PBEsol run on HfZr2NbN4 (space group R-3m) finished: compression modulus = 287 GPa
PBEsol run on CdSiSbAs (space group I212121) finished: compression modulus = 58 GPa
PBEsol run on Mg4FeRh5 (space group P4/mmm) finished: compression modulus = 141 GPa
MACE-MPA-0 (machine-learned potential) run on YRhZn (space group P-62m) finished: compression modulus = 83 GPa
PBEsol run on Ti3Si5C8 (space group P3m1) finished: compression modulus = 197 GPa
PBEsol run on Ru2CoAl3 (space group I4/mmm) finished: compression modulus = 209 GPa
r2SCAN run on Zr3Rh2PdIn3 (space group P-62m) finished: compression modulus = 142 GPa
HSE06 run on Y4SiSeS2 (space group P2/m) finished: compression modulus = 83 GPa
GFN1-xTB (tight binding) run on InGa2P2As (space group Imm2) finished: compression modulus = 68 GPa
rVV10 run on W2Mo3S9Se (space group Cm) finished: compression modulus = 57 GPa
PET-OMat-S+D3(BJ) (machine-learned potential) run on ZrPt4S5Se5 (space group Cm) (remark: doubtful: it relaxed to a cell whose proportions differ from the given one's by over 8%) finished: compression modulus = 52 GPa
vdW-DF-cx run on Sr3AlO (space group Pm-3m) finished: compression modulus = 43 GPa